Within r2SCAN+rVV10, a zero-bias junction of FE Hf0.5Zr0.5O2(001) (Pca2_1) with O-terminated RuO2(100) on both sides (8 cation planes thick, ordered alloy, rutile RuO2 strained to fit the film, abrupt single-domain model, polarization counted from cubic fluorite, with 1/2 H added for each outermost cation at its top interface) (remark: not checked against measurements; an electrode reconstructed) is found to have a top-electrode bias that makes the up and down polarization states degenerate, to first order of -0.47 V.